| Formula | Functional | Remark | Defect segregation energy with respect to bulk TiN (negative = bound) [eV] |
|---|---|---|---|
| diffusion of the pair of substitutional Cu and a vacancy on Ti sites along the Σ13 (510)[001] symmetric tilt grain boundary in rock-salt TiN | GGA-PBEsol | not checked against measurements | -1.29 |